Calculated properties

Q: What does DFT-r2SCAN give for Au4ZrO4 (C2/c, no. 15)?
A: The ρ is 10.96 g/cm3, the ΔE vs. competing phases is 199 meV/atom and the cohesive energy per atom is 4.52 eV per atom.

Q: What does DFT-r2SCAN give for InMoO3 (P-1)?
A: The ρ is 6.77 g/cm3, the ΔE vs. competing phases is 49 meV/atom and the cohesive energy per atom is 5.15 eV per atom.

Q: What does DFT-r2SCAN give for Ti3VN5 (Cm)?
A: The ρ is 4.88 g/cm3, the cohesive energy per atom is 6.31 eV per atom and the density of states at the Fermi energy is 0.165 per eV per atom.

Q: What does optB86b-vdW give for tellurium dioxide (I-42d, no. 122)?
A: The ρ is 6.08 g/cm3 and the ΔE vs. competing phases is 58 meV/atom.
Measurements on TeO2 (paratellurite, P41212) find a density of 6.017 g/cm³ (calculated from X-ray cell).

Task: estimate the DFT-r2SCAN result for AlMo2N5 (P-3, no. 147).
Answer: ρ 4.26 g/cm3, ΔE vs. competing phases 55 meV/atom and cohesive energy per atom 5.53 eV per atom

Task: estimate the r²SCAN+rVV10 result for hexagonal Cr5Si3.
Answer: ρ 5.77 g/cm3, cohesive energy per atom 4.38 eV per atom and density of states at the Fermi energy 0.518 per eV per atom
Experiment gives it a density of 5.71 g/cm³ (hexagonal, stabilized by C, N or O).

Q: What does r²SCAN+D4 give for AgAl4GeSb3 (P-43m, no. 215)?
A: The ρ is 4.71 g/cm3, the ΔE vs. competing phases is 107 meV/atom and the density of states at the Fermi energy is 0.13 per eV per atom.

Q: What does r²SCAN+rVV10 give for LaNbF7 (P21/c, no. 14)?
A: The ρ is 4.97 g/cm3, the ΔE vs. competing phases is 17 meV/atom and the cohesive energy per atom is 5.74 eV per atom.